Simulation summary

compound & space group & system & method & result & experiment \\
\hline
Ir2In2B & Immm & at 4.5 GPa & GGA-PBEsol & density of states within about 0.2 eV of the Fermi level 0.317 states/eV per atom & - \\
α-Sr2CrO4 & I4/mmm & - & LDA+U & density of states within about 0.2 eV of the Fermi level 0.316 states/eV per atom; spin polarisation near the Fermi level 100 %; largest spin moment on one atom 1.992 μB & - \\
PbSiP2 & I-42d & on the lattice of CdSiP2 & LAK & density of states within about 0.2 eV of the Fermi level 0.184 states/eV per atom & - \\
CdPbSb2 & I-42d & on the lattice of CdSnSb2 & r²SCAN & density of states within about 0.2 eV of the Fermi level 0.061 states/eV per atom & - \\
Sr2PtNi3 & R-3m & - & SCAN+rVV10 & density of states within about 0.2 eV of the Fermi level 0.860 states/eV per atom & - \\
Ag3In & P63/mmc & - & r²SCAN & density of states within about 0.2 eV of the Fermi level 0.295 states/eV per atom & - \\
cubic perovskite BaFeO3 & - & at 6 GPa & r²SCAN+SOC & density of states within about 0.2 eV of the Fermi level 0.155 states/eV per atom; largest spin moment on one atom 3.390 μB; largest orbital moment on one atom, in size 0.016 μB & - \\
CdZr2Al & P4/mmm & - & r²SCAN+rVV10 & density of states within about 0.2 eV of the Fermi level 0.668 states/eV per atom; mean Fermi velocity 3.940 10⁵ m/s & - \\
dimanganese arsenide (Mn2As) & P4/nmm & - & HSE & density of states within about 0.2 eV of the Fermi level 0.198 states/eV per atom; spin polarisation near the Fermi level -18.40 %; largest spin moment on one atom 4.450 μB & ordered moment = 3.5 μB (tetragonal, for Mn, 290 K, Mn II site) \\
orthorhombic platinum silicide & - & -2% uniaxial strain along [001] & mBEEF & density of states within about 0.2 eV of the Fermi level 0.206 states/eV per atom; energy relative to the unstrained cell 4.160 meV/atom; uniaxial stress, positive in tension -4.495 GPa & - \\
Hf2MoPt & Fm-3m & - & v2-sregTM & density of states within about 0.2 eV of the Fermi level 0.345 states/eV per atom; mean Fermi velocity 4.243 10⁵ m/s & - \\
TaMo8 & I4/mmm & +2.25% shear strain between [001] and [100] & HSE12 & density of states within about 0.2 eV of the Fermi level 0.355 states/eV per atom; energy relative to the unstrained cell 2.421 meV/atom; shear stress 2.441 GPa & - \\